DFT results

beta-BeO (+4.5% uniaxial strain along [100], other dimensions held) was studied in r2SCAN (remark: without LO-TO splitting), where its top zone-centre optical mode equals 969 cm^-1. Experiment gives unstrained BeO (bromellite, P63mc) a highest zone-centre phonon of 1097 cm⁻¹ (Raman). Zr3Se4Te2 (#164) was studied in rVV10 (remark: without LO-TO splitting), where its top zone-centre optical mode equals 237 cm^-1. β-GaS (P63/mmc) (+3.38% shear strain between [1-100] and [11-20]) was studied in PBEsol+D3 (remark: without LO-TO splitting), where its top zone-centre optical mode equals 371 cm^-1. Experiment gives unstrained GaS (β, P63/mmc) a highest zone-centre phonon of 360.7 cm⁻¹ (293 K, A1g, Raman-active modes, Raman scattering). Within PBEsol, Hf2GaB6 (P6/mmm) (remark: without LO-TO splitting) is found to have a top zone-centre optical mode of 872 cm^-1.